Computed values

crystal & case & method & remark & estimated kinetic energy of outward center-of-mass motion of escaped OH for a recoil of 7.634 eV [eV] & estimated kinetic energy of outward center-of-mass motion of escaped OH for a recoil of 9.308 eV [eV] \\
\hline
fluorinated monoclinic HfO2(001), with 7.6 bridging F per nm², then modified (added HF: 0.9 per nm²) & recoil ejection of OH from the surface, center-of-mass impulse on OH along the outward normal, with its O atom 0.96 Å below the highest atom and 2 O-Hf bonds to the substrate, cell area 1.06 nm², T = 0 K & r2SCAN molecular dynamics & not checked against measurements & 0.34 & 2.19 \\